First-principles data

Within r²SCAN ΔSCF, substitutional Ta on the Mo site (TaMo) in molybdenite (MoS2) in P63/mmc, hexagonal (2H polytype, at the measured lattice, charge -1, atom: Mo with 6 S at 2.40 to 2.41 Å, 3.2 Å from the defect) (remark: such values missed their lab check, which had only other elements) is found to have a Mo 3d core-level binding energy shift from the defect-free crystal of -0.51 eV, a Mo 3d initial-state CLS vs. defect-free bulk of -0.50 eV and a core-hole screening component of the molybdenum 3d XPS chemical shift vs. the defect-free crystal of -0.01 eV.